BiSrF5 in C2/c, electrons by HSE06 with spin–orbit coupling → thermopower at 900 K for a doping level of 1e+18 cm⁻³ -797 uV/K, thermopower at 900 K for a doping level of 1e+19 cm⁻³ -599 uV/K, thermopower at 900 K for a doping level of 1e+20 cm⁻³ -401 uV/K, thermopower at 900 K for a doping level of 1e+21 cm⁻³ -205 uV/K
Ca2AsO4Cl in Pbcm, for T = 300 K by DFT-r2SCAN → cubic-to-harmonic force ratio in percent at classical thermal displacements 16, four-phonon scattering as a percentage of all scattering of heat-carrying phonons 9, wave-like tunneling share of κL in percent 20
MgSrSbF in P4/nmm by DFT-r2SCAN → average volume per atom 24 Å³/atom
Ag2SrO2 in I41/amd by r2SCAN with spin–orbit coupling → intrinsic charge-carrier density (ni, 900 K) 4.3e+15 per cm³